Computed values

InCp adsorbed on hydroxylated bixbyite In2O3(111), with 3.4 bridging OH per nm², coverage 0.56 per nm², intact
functional: r2SCAN+rVV10
minimum nonbonded C(ads)···In(surf) distance: 2.98 angstrom
largest change in In–C bond distance upon adsorption: 0.012 angstrom